Simulation summary

Task: estimate the PBEsol result for orthorhombic ordered Hf$_{0.5}$Zr$_{0.5}$Ge$_2$ in Amm2, no. 38.
Answer: bulk modulus B 122 GPa

Q: What does r2SCAN give for orthorhombic Sc$_5$Te$_2$ in Cmcm, no. 63?
A: The bulk modulus B is 70 GPa.

Q: What does r2SCAN give for cubic Pd$_7$Ag in Fm-3m, no. 225?
A: The bulk modulus B is 170 GPa.

Q: What does r2SCAN+rVV10 give for orthorhombic Ca$_5$In$_2$Bi$_6$ in Pbam, no. 55?
A: The bulk modulus B is 36 GPa.

Q: What does r2SCAN give for triclinic NiGa$_7$(BF$_4$)$_8$ in P1, no. 1?
A: The bulk modulus B is 11 GPa.

Task: estimate the r2SCAN+rVV10 result for ZnAlAsSe in Pmn21.
Answer: bulk modulus B 71 GPa

Q: What does r2SCAN+rVV10 give for KTlS in P21/m?
A: The bulk modulus B is 21 GPa.

Task: estimate the r2SCAN result for tetragonal VCoSn$_4$ in I422, no. 97.
Answer: bulk modulus B 88 GPa

Task: estimate the r2SCAN result for triclinic Ba$_8$AlRh$_7$F$_{40}$ in P-1, no. 2.
Answer: bulk modulus B 56 GPa

Q: What does r2SCAN give for trigonal LaMgNi$_2$Ge$_2$ in P-3m1, no. 164?
A: The bulk modulus B is 102 GPa.

Q: What does r2SCAN give for hexagonal AcMg$_3$Zn$_2$ in P6/mmm, no. 191?
A: The bulk modulus B is 47 GPa.

Q: What does r2SCAN give for orthorhombic GdTiO$_3$ in Pnma, no. 62?
A: The bulk modulus B is 193 GPa.

Task: estimate the r2SCAN+rVV10 result for monoclinic NpSe$_3$ in P2$_1$/m, no. 11.
Answer: bulk modulus B 32 GPa

Q: What does r2SCAN give for cubic ThB$_6$ in Pm-3m, no. 221?
A: The bulk modulus B is 204 GPa.

Q: What does r2SCAN give for PrPd₅Al₂ intermetallic in I4/mmm, tetragonal?
A: The bulk modulus B is 136 GPa.

Q: What does r2SCAN+rVV10 give for monoclinic Na$_2$Zn$_2$Se$_3$ in C2/c, no. 15?
A: The bulk modulus B is 38 GPa.

Task: estimate the r2SCAN result for orthorhombic Sc$_5$Ga$_2$Sb in Cmcm, no. 63.
Answer: bulk modulus B 78 GPa

Task: estimate the r2SCAN+rVV10 result for orthorhombic MgMoTeO$_6$ in P2$_1$2$_1$2, no. 18.
Answer: bulk modulus B 68 GPa

Q: What does r2SCAN give for tetragonal CaRu$_2$Ge$_2$ in I4/mmm, no. 139?
A: The bulk modulus B is 113 GPa.

Q: What does r2SCAN give for monoclinic Ti$_2$Mo$_2$C$_3$ in C2/m, no. 12?
A: The bulk modulus B is 238 GPa.

Q: What does r2SCAN give for Mo4N3 in Imm2?
A: The bulk modulus B is 356 GPa.

Task: estimate the r2SCAN+rVV10 result for triclinic In$_{24}$ReAs$_7$Se$_{24}$ in P1, no. 1.
Answer: bulk modulus B 36 GPa

Task: estimate the r2SCAN result for triclinic Sc$_{16}$OsW$_{15}$N$_{48}$ in P1, no. 1.
Answer: bulk modulus B 192 GPa

Task: estimate the r2SCAN+rVV10 result for monoclinic KSH in P2$_1$/m, no. 11.
Answer: bulk modulus B 18 GPa